| Compound | Space group | System | Functional | Remark | Result |
|---|---|---|---|---|---|
| Rb<sub>3</sub>TeF | #221 | tellurium-site antimony, 1/7 substitution | r²SCAN | - | lattice constant a 5.535 angstrom; average nearest-neighbor distance at the 12-coordinate dopant site 3.941 angstrom; per-atom volume change ΔV/V<sub>0</sub> 0.658 % |
| Ti<sub>3</sub>W<sub>2</sub>Zn | #123 | - | WC | - | calculated energy band gap 0.00 eV |
| CoTcCl<sub>6</sub> | #162 | neutral technetium-on-chlorine antisite, 24 atoms/cell | HSE | doubtful | calculated largest energy gap near the Fermi level 1.526 eV; calculated occupied-unoccupied gap 1.526 eV; net spin magnetisation per cell 6 Bohr magnetons |
| MgCd4O5 | I4/m | (001) surface, 9.2 Å film | HSE12 | doubtful: it includes the strain energy of another functional's geometry | E<sub>surf</sub> 0.67 J/m2 |
| CaCuZnAl | #160 | - | BLYP | - | density of states within about 0.2 eV of the Fermi energy 0.435 states/eV per atom; Fermi-surface average of v<sub>F</sub> 6.530 10⁵ m/s |
| Ni<sub>4</sub>GeSi | #31 | (1 0 0) face, t<sub>film</sub> = 3.7 Å | MACE-MPA-0 (machine-learned potential) | - | E<sub>surf</sub> 1.73 J/m2 |
| Hg6Zn11FeSe18 | P31m | - | GGA-PBEsol | doubtful: the moment doesn't fit the electron count, so bands are partly filled on this k-mesh | largest single-site spin moment (m<sub>max</sub>) 3.232 Bohr magnetons |
| Si<sub>5</sub>Ge<sub>4</sub>Sn | #5 | tin-site antimony, 16.7% Sb-doped | HSE | - | calculated occupied-unoccupied gap 0.000 eV |
| In<sub>4</sub>NP<sub>2</sub>As | #8 | - | r²SCAN | - | lattice constant a 13.46 angstrom; b-axis lattice constant 4.047 angstrom; length of lattice vector c 7.015 angstrom; mass per unit volume 5.394 g cm⁻³; mean NN distance 2.376 angstrom; conventional-cell β 100.5 degrees |
| TaMnCo<sub>2</sub> | #225 | - | GGA-PBEsol | - | c<sub>12</sub> 179.4 GPa; c<sub>44</sub> 112.8 GPa; largest single-site spin moment (m<sub>max</sub>) 3.272 Bohr magnetons; VRH Poisson's ratio 0.324; isotropic aggregate V<sub>P</sub> 5.378 km/s; S-wave velocity of the polycrystalline material 2.742 km/s |
| Ba<sub>2</sub>Rh | #164 | (11-20) face, t<sub>film</sub> = 8.8 Å | GGA-PBEsol | doubtful | density of states within about 0.2 eV of the Fermi energy 0.916 states/eV per atom |
| LaPdNiSb2 | P4/nmm | - | PBEsol+DMFT | - | largest paramagnetic-state d-shell local moment at long times 0.041 Bohr magnetons; largest instantaneous d-shell moment m<sub>inst</sub> 0.949 Bohr magnetons; quasiparticle mass renormalisation 1.077 |
| RhNi4Al5 | P4/mmm | (110) surface, 4.1 Å film | r2SCAN+rVV10 | - | work function 4.87 eV |
| Sr<sub>2</sub>Cu<sub>4</sub>GeP<sub>3</sub> | #115 | phosphorus-site antimony (4-fold site), 1/12 substitution | r²SCAN | - | density of states within about 0.4 eV of the Fermi energy 0.288 states/eV per atom |
| MgCd<sub>3</sub>Sn<sub>2</sub>O<sub>6</sub> | #6 | neutral missing tin atom (site 1 of 2), 24-atom cell, chemical potentials of the pure elements | r2SCAN+D3(BJ) | - | E<sub>f</sub> 3.66 eV |
| ScZr4N5 | I4/m | - | PET-MAD-S 1.6 (machine-learned potential) | - | average volume per atom 12.0 Å³/atom |